compound & space group & method & calculated band gap [eV] \\
\hline
BaEuMnS3 & Cmcm, orthorhombic & HSE06 hybrid DFT & 0.99 \\
Cs2RbH3 & I4/mmm, tetragonal & r2SCAN+rVV10 & 2.69 \\
K4LiNp3O12 & Im-3m, cubic & HSE06 hybrid DFT & 2.96 \\
Cs4NaCr3Br12 & Im-3m, cubic & HSE06 hybrid DFT & 0.00 \\